Computed values

compound  symmetry  case  theory  remark  result
orthorhombic MgFr$_2$S$_2$  Ibam  -  LC-ωPBE  -  computed band gap E$_g$ 7.99 eV
Au3Cu5Sn8  P-3m1  neutral Sn vacancy (site 4 of 4), 48-atom cell, from the pure elements  HSE06  doubtful: it includes the strain energy of another functional's geometry  energy of formation 1.13 eV
trigonal SiC  P3m1  substitutional Zn impurity at the Si site (site 4 of 5), 1/20 substitution  PBEsol  doubtful: the moment doesn't fit the electron count, so bands are partly filled on this k-mesh  total spin magnetic moment of the cell 0.581 μ_B; maximum spin magnetic moment on a single atom 0.080 μ_B
LaMn3Ge2  P63/mmc  -  PBEsol+DMFT  -  largest lasting magnetic moment of any d shell in the paramagnetic regime 2.783 μ_B; largest instantaneous d-shell magnetic moment 3.129 μ_B
SrMg8Ir4  I4/mmm  -  PBEsol  -  N(E) within ~0.4 eV of E$_F$ 0.696 states/eV per atom
monoclinic Ge$_2$Si$_5$ (100)  C2/m  15.7 Å slab, dangling bonds saturated with H  SevenNet-l3i5 (machine-learned potential)  -  surface formation energy with respect to the bulk and H$_2$ molecules 0.445 J/m²
rhombohedral SnMnTl$_2$Cl$_6$ (11$\bar{2}$0)  R$\bar{3}$  film 3.7 angstroms in thickness  r2SCAN  not the ground state  magnetization M 0.50 μB per atom
monoclinic CdCa$_2$I$_6$  C2/m  -  LDA  doubtful: it includes the strain energy of another functional's geometry  E$_f$ -1.59 eV/atom
triclinic AuRbS$_2$O$_8$  P$\bar{1}$  -  DD-RSH-CAM  -  computed widest DOS gap near the Fermi level E$_F$ 6.217 eV; computed energy gap between occupied and unoccupied states 6.217 eV
triclinic ReMo$_3$S$_6$Te$_2$  P1  substitutional I impurity at the S site (site 6 of 6), 1/12 substitution  r2SCAN+D3(BJ)-ATM+SOC  doubtful: it includes the strain energy of another functional's geometry  substitution energy E$_{sub}$ 1.53 eV
YAu3Ga2  P-1  neutral Ga interstitial, 24-atom cell  LDA  -  N(E) within ~0.4 eV of E$_F$ 0.341 states/eV per atom
rhombohedral In$_2$Ni$_2$Mg$_3$ (11$\bar{2}$0)  R$\bar{3}$m  film 11.2 angstroms in thickness  BEEF-vdW  -  computed band gap E$_g$ 0.00 eV